Simulation summary

clean Si(100)-p(2×2) with buckled dimers, band of the torsion of CH3 bonded to N (mixed with the motion of the slab's own bonds; 3 modes per cell) at the reacting site after the step HfCp(NMe2)3 → Hf(C5H5)(NMe2)2* + NMe2*, 1.2 nm² supercell by DFT (PBEsol) (remark: not checked against measurements; the product may have lower forms; less sure, as it couples to atoms that were held) → absolute IR intensity A per cell (E-field perpendicular to the surface) 0.8 km/mol
indium zinc oxide (amorphous, 1 In per 2 Zn), metal with a share of the trapped electrons at an O vacancy (charge 0) by HSE06 on r2SCAN geometries (remark: such values missed their lab check, which had only other elements; a learned potential made the glass; some sites may ionize in a larger cell; some sites aren't minima in HSE06; some sites include a lasting rearrangement of the glass) → 5-site mean of the magnitude of C_Q = eQV_zz/h for In-115 bound to 5 O 157 MHz